First-principles data

Q: What does r2SCAN+SOC give for the (101) facet of Sr$_{2}$Sb$_{2}$Te (space group I4/mmm) (4.2 Å film)?
A: The calculated E$_{g}$ is 0.56 eV.

Q: What does PBEsol+SOC give for a (110) slab of Sr$_{2}$Ir (about 8 Å thick)?
A: The electronic DOS in a window of about ±0.2 eV centered on the Fermi energy is 0.891 states/eV per atom.

Task: estimate the B3LYP result for Sn$_\text{Nb}$ in cubic pyrochlore Ca$_{2}$Nb$_{2}$O$_{7}$ (1 in 8).
Answer: calculated widest DOS gap near the Fermi level E$_{F}$ 3.045 eV, calculated HOMO-LUMO energy gap ΔE$_{HL}$ 0.000 eV, total spin magnetic moment of the cell 1 μ_B and highest spin moment of any atom 0.242 μ_B
Measurements on undoped Ca2Nb2O7 (phase not stated) find a band gap of 4.3 eV (powder).

Task: estimate the PBEsol result for Mn$_{2}$Fe$_{2}$Co$_{3}$ (space group I4/mmm) (remark: without LO-TO splitting).
Answer: highest phonon wavenumber at q = 0 (without LO–TO splitting) 287 cm⁻¹